Computed values

Compound, Symmetry, System, Functional, Result
Cs₂Rb₂AgAuP₂, "C2, no. 5", [010]–[100] shear strain: +1.2%, TASK, average electron effective mass 0.51 m0
TlRbSn₂O₃, "R3̄m, no. 166", -, DFT-LDA, average electron effective mass 0.43 m0
Cd4SnSiO8, P3m1, -, r2SCAN meta-GGA, mean atomic volume 14.2 A^3/atom
zinc metagermanate ilmenite, -, [0001]–[11̄00] shear strain: +2.25%, DFT-LDA, calculated band gap 2.46 eV